First-principles data

Formula	System	Functional	Remark	Normal component of the SiF2 kinetic energy after 7.51 fs [eV]	Normal component of the SiF2 kinetic energy after 16.49 fs [eV]	Normal component of the SiF2 kinetic energy after 26.23 fs [eV]	Normal component of the SiF2 kinetic energy after 42.73 fs [eV]	Normal component of the SiF2 kinetic energy after 84.73 fs [eV]	Normal component of the SiF2 kinetic energy after 200.23 fs [eV]
α-quartz SiO2(0001) with 9.7 geminal silanols per nm², then modified (OH replaced by F: 6.3 per nm²)	recoil ejection of SiF2 from the surface, 1.44 nm² cell, 0 K, one simulation of a 17.77 eV kick along the outward normal to the whole SiF2 unit, which is anchored by 2 Si-O bonds and whose Si sits 1.28 Å below the top atom	r2SCAN molecular dynamics	may be off, as the trajectory didn't conserve energy well	15.06	10.12	5.76	1.42	0.21	0.06